First-principles data

Within r²SCAN+rVV10, a v_S⁰ center in ordered SiSe0.5S1.5 (Cm, monoclinic) (site 2a at 0.12 0 0.91, S-rich) is found to have an E_form of 2.45 eV. A Pb_Zn center in indium gallium zinc oxide (R3m, rhombohedral) was studied in r²SCAN with HSE06 band edges (remark: further charges may be stable), where its (2+/+) thermodynamic transition level above the valence band edge equals 1.90 eV, its (2+/+) thermodynamic transition level below the conduction band edge equals 1.11 eV, its (+/0) thermodynamic transition level above the valence band edge equals 2.20 eV and its (+/0) thermodynamic transition level below the conduction band edge equals 0.81 eV. Within r²SCAN+rVV10 with HSE06 band edges, a v_Te center in 3R-molybdenum ditelluride (site 3a at 0 0 0.25, in the growth that favours it most) (remark: further charges may be stable) is found to have a defect formation energy at mid-gap of 2.40 eV. N on O's site next to N on O's site in alpha-quartz SiO2 (P3221) was studied in DFT-HSE06 (remark: the host may rearrange around N_O–N_O(+2)), where its total magnetic moment in charge state +2 equals 0 μB. The (001) face of rubidium fluorosulfite (P2_1/m, monoclinic) (top layer F, then S, from the bulk band edges) was studied in DFT-HSE06, where its IP equals 7.17 eV. Within r²SCAN+U, the (010) face of Fe2Y2Ba4O11 (Pmc2_1, orthorhombic) (top layer O, then 2 O) is found to have a specific surface energy of 0.82 J m⁻². The (40-1) surface of SnTe2S6 (C2/m) (ending in S over Te) was studied in r²SCAN+rVV10, where its isotropic surface stress f (tensile positive) equals 0.2 N/m. Within DFT-r2SCAN, a dilute Zr solute on Mo's site in Mo2C (P-31m) is found to have a dissolution energy at saturation of 0.63 eV and a solute relaxation volume of 5.2 Å³ per solute atom. A C_N center in Ba2BN2F (Pnma, orthorhombic) (site 4c at 0.31 0.25 0.74) was studied in r²SCAN with HSE06 band edges, where its (0/-) thermodynamic transition level above the valence band edge equals 1.67 eV and its (0/-) thermodynamic transition level below the conduction band edge equals 2.02 eV. Within DFT-HSE06, a v_Rh center in RhSF (P3m1, trigonal) (remark: further charges may be stable) is found to have a (0/-) thermodynamic transition level above the valence band edge of 0.96 eV, a (0/-) thermodynamic transition level below the conduction band edge of 1.09 eV, a (-/2-) thermodynamic transition level above the valence band edge of 2.02 eV and a (-/2-) thermodynamic transition level below the conduction band edge of 0.02 eV. SmNa3Br6 (R-3, rhombohedral) was studied in r²SCAN+rVV10 with HSE06 band edges, where its p-type Fermi-level pinning energy relative to the valence band maximum equals 1.18 eV and its n-type Fermi-level limit below the conduction band edge equals 0.88 eV. Within DFT-r2SCAN, the (101) face of ErSF (P4/nmm, tetragonal) (top layer S, then F, from the bulk band edges) (remark: 4f levels left out) is found to have an IP of 6.65 eV. Migration of the Zn interstitial in zircon-type hafnium silicate (net charge 0) was studied in DFT-r2SCAN, where its migration energy along [0 0 1] equals 0.48 eV and its upper-bound migration barrier for 3D percolation equals 1.74 eV. Within r²SCAN with HSE06 band edges, an O_i center in ordered In1.5Ga0.5O3 (Ia-3, cubic) is found to have a zero-phonon energy for electron capture at a centre of charge +1 of 1.82 eV, a reorganization energy for electron capture by the q = +1 defect of 0.84 eV, an average phonon energy ⟨ħω⟩ for electron trapping at a defect of charge +1 of 59 meV, a lower bound on the Huang–Rhys factor S for electron capture in charge state +1 of 14.2, a classical activation energy for non-radiative electron capture by a centre of charge +1 of 0.29 eV and a luminescence band maximum for radiative capture of an electron by the defect with charge +1 of 0.98 eV. Within r²SCAN with HSE06 band edges, Si on Al's site in Ga3AlO6 (R-3) (in the growth that favours it most) (remark: further charges may be stable) is found to have a defect formation energy at mid-gap of 0.00 eV. A randomly substituted solid solution of GdAl0.25Ga0.75O3 (Pnma, orthorhombic) was studied in DFT-r2SCAN, where its heat of mixing equals 4.6 meV per atom, its enthalpic interaction parameter equals 0.123 eV per shared site, its net spin magnetic moment per atom equals 0.00 Bohr magnetons per atom, its density equals 7.97 g/cm^3 and its (V − V_Vegard)/V_Vegard equals 0.1 %. The Al_Ga-F_N associate in wurtzite gallium nitride was studied in DFT-HSE06, where its (2+/0) thermodynamic transition level above the valence band edge equals 2.56 eV and its (2+/0) thermodynamic transition level below the conduction band edge equals 0.64 eV. Within DFT-r2SCAN, the (111) face of BiPd2Y (Fm-3m, cubic) (top layer half a layer of Bi, then Pd) is found to have an isotropic surface stress f (tensile positive) of 1.5 N/m. Within DFT-r2SCAN, the (001) face of indium niobate (C2/m, monoclinic) (top layer O, then O and InO, from the bulk band edges) is found to have an IP of 6.93 eV. Within r²SCAN+rVV10 with HSE06 band edges, As on S's site in Pd3P2S8 (P-3m1) (site 6i at 0.18 0.82 0.19) is found to have a number of unpaired electrons per defect of charge +1 of 0.00, a number of unpaired electrons per defect of charge 0 of 1 and a number of unpaired electrons per defect of charge -1 of 0.00. The interchange of one N atom and one O atom in C10H12Cl2CuN4O2 (P-1, triclinic) (charge: 0) was studied in r²SCAN+rVV10, where its site-exchange energy for two neighboring atoms equals 2.78 eV. Within DFT-r2SCAN, the (10-10) surface of Ba6PtRu2O12Cl2 (P-3m1) (ending in Ba3OCl over O) is found to have an occupied surface-state level above the bulk VBM of 0.21 eV and an isotropic surface stress f (tensile positive) of 0.7 N/m. Within DFT-HSE06, the (010) face of ordered Sr0.2Ca0.8O (C2/m, monoclinic) (top layer SrCa4O5, then SrCa4O5, from the bulk band edges) is found to have an E_vac − E_CBM of -0.32 eV. N on Al's site in Ga3AlN4 (Pm) was studied in DD-RSH-CAM, where its (-/2-) thermodynamic transition level above the valence band edge equals 4.11 eV and its (-/2-) thermodynamic transition level below the conduction band edge equals 0.14 eV.